First-principles data

With HSE06, we obtain for NaCdPO₄ (Pnma) a calculated minimum direct band gap of 4.97 eV.
Calculations on NaWO₂N (C2/c) with r2SCAN+rVV10 yield a compression modulus of 37 GPa.
With HSE06, we obtain for LuAlO₃ (Pnma) an a-axis lattice thermal conductivity at room temperature (BTE, HSE06) of 9.79 W/(m K), a κ_ph,b (300 K, HSE06 BTE) of 11.06 W/(m K), a c-axis lattice thermal conductivity at room temperature from the Boltzmann transport equation with HSE06 of 10.97 W/(m K), a κ-weighted median phonon MFP (HSE06, BTE, 300 K) of 84.9 nm, an average isotopically pure lattice thermal conductivity at room temperature (BTE, HSE06) of 10.64 W/(m K) and a proportion of heat-carrying phonon scattering due to 4-phonon interactions at room temperature (Peierls-Boltzmann equation, HSE06 hybrid functional) of 6.2 %. In experiments on it, the thermal conductivity is 11 W/(m K) (perovskite, 298 K, undoped, average of literature values) and the thermal conductivity is 11 W/(m K) (perovskite, single crystal, 298 K, undoped, approximate average of literature data).
Calculations on a (111) slab of L12-ordered Fe₃Pt with r2SCAN yield a vacuum work function of 4.87 eV.
With r2SCAN, we obtain for FeCoAl (P3m1) a density of 6.75 g/cc, an energy relative to the most stable decomposition products of 81 meV atom⁻¹, an E_coh per atom of 4.62 eV atom⁻¹ and a density of states at the Fermi level of 0.58 per eV per atom.
With r2SCAN, we obtain for Co₇Ni₈Ga (P4/mmm) a magnetic moment per atom of 1.10 μ_B/atom.
With r2SCANh, we obtain for Sn₃GeS₄ (R3) a heat of formation of -0.40 eV atom⁻¹.
With r2SCAN with the coupling to phonons, we obtain for Hf2TlC (P63/mmc) an electronic heat capacity coefficient γ_el (r2SCAN functional) of 2.40 mJ/(mol K²).